DFT results

rhombohedral GaAl4P4As (space group R3m, No. 160) by TASK → calculated bandgap energy 2.3 eV